When Hf2TiS4Se2 (Cm) (+0.5% biaxial strain in the (001) plane) is calculated with HSE06+D3, the volume is 23 Å3/atom.
When Am2O2BrCl (P4mm) ((100) in-plane biaxial strain of +3%, no out-of-plane cell relaxation) is calculated with r²SCAN (remark: doubtful), the near-Fermi-level density of states (DOS, window half-width ≈ 0.2 eV) is 0.585 states/eV per atom and the spin polarization near the Fermi level is 100 %.
We ran GGA-PBEsol on Ti3Se4 (C2/m) (+3.6% shear deformation between [010] and [001]) and found that its average nearest-neighbor distance is 2.536 Å, its shortest Se–neighbor distance in the first coordination shell is 2.515 Å and its longest Se bond length in the first coordination shell is 2.717 Å.
When C6H9NO4S (P21/c) (at 2 GPa) is calculated with vdW-DF-cx, the theoretical E_gap is 3.7 eV.
When MgCd2SSe2 (Imm2) is calculated with GGA-PBEsol, the Debye temperature from elastic constants is 209.1 K and the hole effective mass mh* harmonically averaged over directions is 0.279 m_0.
When TiIrNi2Ge2 (P4mm) is calculated with HSE12s (remark: without LO-TO splitting), the top zone-centre optical mode is 309 cm⁻¹.
We ran PET-OMat-S (machine-learned potential) on Zr4NbC4 (I4/m) (remark: without LO-TO splitting) and found that its top zone-centre optical mode is 634 cm⁻¹.
We ran GGA-PBEsol on BeHg2Te3 (Cmc21) and found that its aggregate compressional wave velocity VP is 3.149 km/s, its polycrystalline transverse sound velocity is 1.635 km/s and its Debye temperature from elastic constants is 176.2 K.
When La2CdPtO6 (R-3) (uniaxial strain ∥ [1-100]: +2.4%) is calculated with GW (G0W0@r2SCAN), the theoretical E_gap is 3.4 eV.
We ran GGA-PBEsol on FeSi (P2_1/c) (uniaxial strain ∥ [100]: +0.8%) and found that its magnetic moment is 0.4 μB per atom. Measurements on unstrained FeSi (phase not stated) find a saturation moment per atom of 0.1 μB (5 K, disordered alloy, per Fe atom, magnetisation measurements).
When ScCuHf2N4 (Cmcm) is calculated with GGA-PBEsol, the formation energy per atom is -1.4 eV per atom.
We ran HSE06@PBE on MgAlInS2Te2 (C2) (lattice parameters set to CdAlInS2Te2 values) and found that its theoretical smallest valence-to-conduction band gap at the same k-point is 2.202 eV.